Simulation summary

The band of the bend of SiH bonded to three Si (the higher in wavenumber of 2 such; 2 modes per cell) at the reacting site after the step Si2H6(g) → SiH3* + SiH3* (at two bonded surface atoms (bare Ge and bare Ge)) on Si(110) slab with H atoms on the remaining surface sites (cell area 1.3 nm²) was studied in DFT (PBEsol) (remark: the product may have lower forms), where its harmonic wavenumber (intensity-weighted mean) equals 607 cm-1. The band of the rock of CH3 bonded to N (the 2nd highest in wavenumber of 6 such; one mode per cell) at the reacting site after the step O-H* + SiMe2(NMe2)2 → O-SiMe(NMe2)2* + CH4 on amorphous SiO2 with 4.1 OH/nm² (cell area 1.5 nm²) was studied in r2SCAN+rVV10 (remark: such values missed their lab check in r2SCAN+rVV10; one small patch, and a learned potential made the glass; the product may have lower forms), where its harmonic wavenumber equals 1267 cm-1.